We ran LAK on a neutral Sn vacancy (7-fold site) in Pt3Sn4 in R-3m (28-atom cell) and found that its DOS near EF (about ±0.4 eV) is 0.315 states/eV per atom.

We ran r2SCAN on a neutral N vacancy (site 4 of 4) in In3N2As in Cm (36-atom cell) and found that its mean outward displacement of first-shell atoms from the defect site is -0.047 Å and its maximum host-atom displacement Δr_max is 0.184 Å.

We ran r2SCAN on MnFe₆PtNi₈ in I4mm and found that its DOS near EF (about ±0.4 eV) is 0.639 states/eV per atom, its spin polarization near the Fermi level is -59.52 % and its largest on-site spin moment is 3.566 μB.

When a substitutional Mg impurity at the In site (Mg_In) in Zr₂InC in R3̄m (1 in 7) is calculated with r2SCAN, the DOS near EF (about ±0.4 eV) is 0.361 states/eV per atom.

When a substitutional Hg impurity at the Na site (Hg_Na) in NaHF₂ in Pnnm (1 in 8) is calculated with LDA, the net μ_spin per cell is 0.969 μB and the largest on-site spin moment is 0.434 μB.

We ran LDA on the (10-10) surface of Sc3IrRh2Sn3 in P-62m (6.4 Å film) (remark: doubtful: it includes the strain energy of another functional's geometry) and found that its surface energy σ is 1.79 J m-2.

When a substitutional Au impurity at the Ni site (Au_Ni) in Nb₅Ni₄P₄ in P1̄ (1 in 8) is calculated with PBEsol, the DOS near EF (about ±0.4 eV) is 0.465 states/eV per atom.

When ordered Cs₀.₇₅Rb₀.₂₅BiH in P1 is calculated with MS-PBEl (remark: doubtful: it includes the strain energy of another functional's geometry), the mixing energy relative to CsBiH and RbBiH in the C2/m structure is -0.784 meV per atom.

When a neutral native Se interstitial (Seᵢ) in ordered Hf₀.₈Zr₀.₂Se₁.₂Te₀.₈ in P3m1 (45-atom cell, from the pure elements) is calculated with rVV10, the defect formation enthalpy ΔHf is 1.45 eV.

When Hf substituting for Ta (15-fold site) in Ta3AlC in Cmcm (8.33% Hf) is calculated with SG4, the DOS near EF (about ±0.4 eV) is 0.404 states/eV per atom.

We ran HSE06 on the (11-20) surface of CrAlF6 in R-3 (9.9 Å film) and found that its computed band gap is 4.44 eV.

We ran TM on Zn substituting for Si in Ba3SiO5 in I4/mcm (1 in 4) (remark: doubtful: it includes the strain energy of another functional's geometry) and found that its ΔE_sub is 8.46 eV.